GFN1-xTB (tight binding) run on TaW3S4Se4 (space group P3m1), +3.6% shear strain between [1-100] and [11-20] finished: electronic DOS in a window of about ±0.4 eV centered on the Fermi energy = 0.288 states/eV per atom, energy difference ΔE with respect to the unstrained lattice = 5.194 meV atom⁻¹, shear stress = 2.624 GPa